[PBE0-D4//rev-vdW-DF2] AsI₃(cr), molecular crystal, space group R-3, 2 formula units per primitive cell (remark: the same calculation in rev-vdW-DF2 missed its lab check on differences between like compounds; the crystal's bond lengths may be wrong, to judge by measurements; the molecule's bonding changes as it leaves the crystal): energy of sublimation in the static-lattice approximation = 103.2 kJ/mol, ΔH_subl at T = 298 K = 98.4 kJ/mol, D4 dispersion contribution to the static sublimation energy = 106.9 kJ/mol
[rev-vdW-DF2] phase change Ta₄F₂₀ (solid) → Ta₄F₂₀ (gas), molecular crystal, space group C2/m, 1 formula unit per primitive cell (remark: this method missed its lab check on differences between like compounds; this functional's sublimation energies depend on the pseudopotentials): energy of sublimation in the static-lattice approximation = 121.4 kJ/mol, ΔH_subl at T = 298 K = 116.5 kJ/mol, ΔE (crystal → unrelaxed gas-phase molecules) = 127.2 kJ/mol, conformational energy change from the in-crystal to the relaxed gas-phase geometry = -5.8 kJ/mol